Computed values

When a (010)-oriented surface of orthorhombic Li₄AlTaO₆ in Amm2 (slab thickness = 10.3 Å) is calculated with PBEsol, the avg. NN distance rNN is 1.857 Å, the height difference between the highest and lowest nuclei in the film is 9.096 Å and the shortest interatomic distance d_min is 1.728 Å.
We ran LDA on a (11-20)-oriented surface of rhombohedral Ge₂SiC in R3m (slab thickness = 7.1 Å) and found that its avg. NN distance rNN is 2.054 Å, its height difference between the highest and lowest nuclei in the film is 6.600 Å and its shortest interatomic distance d_min is 1.912 Å.